First-principles data

Formula & System & Functional & Remark & O 1s core-electron binding energy (CEBE) from the adsorbate-free substrate's vacuum level on a scale anchored to one measured line [eV] & O 1s chemical shift referenced to the substrate's own O 1s line [eV] \\
\hline
α-quartz SiO2(10-10) with 7.6 vicinal silanols per nm² & surface O atom (bonded to Si, and to Hf of the adsorbate; 0.5 Å below the adsorbate-free surface's top heavy atom) beside the adsorbed product of the step O-H* + HfCl4 → O-HfCl3* + HCl, coverage 0.76 per nm² & HSE06 ΔSCF on r²SCAN+rVV10 geometries & its lab check passed, but had no case like this; the product may have lower forms & 536.88 & -1.21 \\
hydroxylated monoclinic HfO2(-111), with 2.3 terminal OH and 2.3 bridging OH per nm² & O atom (bonded to C) of intact adsorbed CO, coverage 0.76 per nm² & HSE06 ΔSCF on r²SCAN+rVV10 geometries & its lab check passed, but had no case like this; less sure, as electrons probably drifted into a level that the hole pulls down & 540.78 & 5.59 \\